Simulation summary

[DFT-r2SCAN] Ag3P11 (space group No. 8): net spin moment = 0.00 μB per atom
[DFT-HSE06] Mg2SCl2 (space group No. 164): calculated Eg (direct) = 5.37 eV
[r²SCAN+rVV10] (10-1) Bi4As3Te surface (space group No. 6): surface energy γ = 0.39 J/m^2
[r²SCAN+rVV10] GdPt (space group Pnma), (100) surface: surface energy γ = 1.53 J/m^2
[the study of adsorption in HSE06 (starting from r²SCAN's structures)] (100) CaFe2O4-type SrY2O4 surface: adsorption energy E_ads of F at the HSE06 level = 0.154 eV
[HSE06+D3] PbTe3 (space group No. 123): ρ = 7.81 g/cc, decomposition energy (negative if stable) = 76 meV per atom
[DFT-r2SCAN] TiGaGe (space group No. 63): net spin moment = 0.00 μB per atom
[DFT-PBEsol] BaRh2Sn2 (space group No. 139): volume per atom = 23.4 Å³/atom
[DFT-r2SCAN] KCu2AsS3 (space group No. 2): E_form = -0.57 eV/atom
[DD-RSH-CAM with spin-orbit coupling] ordered Mg0.5Hg0.5Te (space group No. 160): calculated E_gap = 1.10 eV
[DFT-r2SCAN] Ce3GeO8 (space group I-42m), (103) surface: surface energy γ = 1.11 J/m^2
[r²SCAN+rVV10] Y3As2Te (space group No. 164): volume per atom = 25.9 Å³/atom